At the PET-MAD-S 1.6 (machine-learned potential) level, VRh2Ga in P4/mmm shows a formation energy per atom of -0.6 eV/atom.
According to PBEsol, CaSO2 in Aea2 has a formation energy per atom of -1.9 eV/atom.
According to LDA, YGa4N5 in I4/m, #87 (remark: doubtful: it includes the strain energy of another functional's geometry) has a formation energy per atom of -0.6 eV/atom.
At the r2SCAN level, InAl3P2Sb2 in R3m, #160 shows a formation energy per atom of -0.4 eV/atom.
At the PET-OMat-S (machine-learned potential) level, TaTiSi in Fmmm, #69 shows a formation energy per atom of -0.6 eV/atom.
At the r2SCAN+rVV10 level, α-ThSi2-type LaGe2 in I4_1/amd, #141 shows a formation energy per atom of -0.8 eV/atom.
According to PET-OMat-S (machine-learned potential), ZnScSe2 in R-3m, #166 has a formation energy per atom of -1.0 eV/atom.
According to MS0, Sr2IrCuC in P4/mmm, #123 (remark: doubtful: it includes the strain energy of another functional's geometry) has a formation energy per atom of 0.0 eV/atom.
According to HSE06, ZnGeS3 in R-3, #148 has a formation energy per atom of -0.4 eV/atom.
At the optB88-vdW level, HfZr3C4 in I4/mmm, #139 (remark: doubtful: it includes the strain energy of another functional's geometry) shows a formation energy per atom of -1.0 eV/atom.
According to PBEsol, TaSi in I4_1md, #109 has a formation energy per atom of -0.2 eV/atom.
According to revTPSS, TaNi3Al2 in P4/mmm, #123 has a formation energy per atom of -0.5 eV/atom.
According to LDA, InGa2As2Sb in P3m1 has a formation energy per atom of -0.2 eV/atom.
At the r2SCAN level, CdIn4Sb4S in R3m, #160 shows a formation energy per atom of -0.3 eV/atom.
At the PBEsol level, Cd3Zn2Se3STe in Cm, #8 shows a formation energy per atom of -0.6 eV/atom.
According to PBEsol, Sc5TiIn2N2 in I4/mmm has a formation energy per atom of -1.2 eV/atom.
At the SCAN+rVV10 level, BaSr2CaSe4 in Cmmm shows a formation energy per atom of -2.3 eV/atom.
According to HSE06, AlPdAu6 in I4/mmm, #139 has a formation energy per atom of -0.2 eV/atom.
At the LDA level, HfSe3 in P2_1/m, #11 (remark: doubtful: it includes the strain energy of another functional's geometry) shows a formation energy per atom of -1.0 eV/atom.
According to HSE06, MgGaAlSeS2Te in P1, #1 has a formation energy per atom of -1.0 eV/atom.
At the r2SCAN-L level, MgCdZn2O4 in Pmm2, #25 (remark: doubtful: it includes the strain energy of another functional's geometry) shows a formation energy per atom of -1.8 eV/atom.
According to LDA, GaSb4P2As3 in Imm2, #44 has a formation energy per atom of 0.2 eV/atom.
According to r2SCAN+rVV10, In2As2STe5 in R3m has a formation energy per atom of -0.2 eV/atom.
According to r2SCAN, La3O4Br in P4/mmm, #123 has a formation energy per atom of -3.5 eV/atom.
At the PBEsol level, CsBiS2 in R3m shows a formation energy per atom of -0.8 eV/atom.
At the r2SCAN level, Li4Mg2Cd2Bi3Sb in Fmm2, #42 shows a formation energy per atom of -0.5 eV/atom.
According to HSE06, TaGe2 in P4/nmm, #129 (remark: doubtful: it includes the strain energy of another functional's geometry) has a formation energy per atom of -0.2 eV/atom.
According to r2SCAN+rVV10, Mg2AgAu4 in I4/mmm, #139 has a formation energy per atom of -0.3 eV/atom.
According to MACE-MPA-0 (machine-learned potential), In3B2P3As2 in Imm2, #44 has a formation energy per atom of 0.1 eV/atom.
At the PET-OMAD-S (machine-learned potential) level, MgCd3Te3Se in R3m, #160 shows a formation energy per atom of -0.5 eV/atom.
According to LDA, Cs2Pt3Te4 in Fmmm, #69 has a formation energy per atom of -0.6 eV/atom.
At the rVV10 level, PdPt2Te3Se3 in R3, #146 shows a formation energy per atom of -0.3 eV/atom.